Computed values

With r2SCAN shifted to the HSE06 gap, we obtain for Cu3ZnF8 (space group P1) a refractive index for 589 nm light polarised at an angle of 29° to the b-axis of 1.50, a n (λ = 589 nm, E at 47° to a) of 1.60 and a n at 589 nm along the indicatrix axis 40° from the crystallographic c axis of 1.62.